DFT results

[DFT-r2SCAN] tetragonal YSb₂O₄I in P4/mmm, no. 123: magnetization M = 0.00 μB per atom
[DFT-r2SCAN] tetragonal AlHgCa₂ in P4/mmm, no. 123: magnetization M = 0.00 μB per atom
[DFT-r2SCAN] SnSb2Te3 in P-3m1: magnetization M = 0.00 μB per atom
[DFT-r2SCAN] trigonal Th₃Li₂K₂P₄ in P3m1, no. 156: magnetization M = 0.00 μB per atom
[DFT-r2SCAN] SbS3F5 in C2: magnetization M = 0.00 μB per atom
[r2SCAN+rVV10] TaSeF3 in Cc: magnetization M = 0.00 μB per atom
[DFT-HSE06] triclinic CsSbO₅H₄ in P-1, no. 2: magnetization M = 0.00 μB per atom
[r2SCAN+rVV10] monoclinic Ga₂Te₃ in Cc, no. 9: magnetization M = 0.00 μB per atom
[r2SCAN+rVV10] trigonal Cd₂CaAs₂ in P-3m1, no. 164: magnetization M = 0.00 μB per atom
[DFT-r2SCAN] hexagonal ScTlTe₂ in P6₃/mmc, no. 194: magnetization M = 0.00 μB per atom
[DFT-r2SCAN] rhombohedral SnY₄Ge₃O₁₄ in R-3m, no. 166: magnetization M = 0.00 μB per atom
[DFT-r2SCAN] hexagonal LaO₃H₃: magnetization M = 0.00 μB per atom